wurtzite CdTe (space group P63mc), Cd vacancy
functional: r2SCAN+rVV10 with HSE06 band edges
remark: further charges may be stable
(0/2+) defect level above the top of the valence band: 0.06 eV
(0/2+) defect level below the bottom of the conduction band: 1.55 eV
(2-/-) defect level above the top of the valence band: 0.68 eV
(2-/-) defect level below the bottom of the conduction band: 0.94 eV

titanium orthosilicate (space group F-43m), point defect O_i
functional: r2SCAN with HSE06 band edges
no. of unpaired e⁻ (charge +1): 1
no. of unpaired e⁻ (charge 0): 0.00
no. of unpaired e⁻ (charge -1): 1
no. of unpaired e⁻ (charge -2): 0.00

Ca2PtRhO6 (space group C2/m), (001) facet, terminated by CaO over O, from the bulk band edges
functional: r²SCAN
E_vac − E_CBM: 3.45 eV

CuZn2AlSe4 (space group I-42m), point defect F_Se
functional: r2SCAN with HSE06 band edges
PL band width W(300 K) for hole capture by the -1 state: 0.36 eV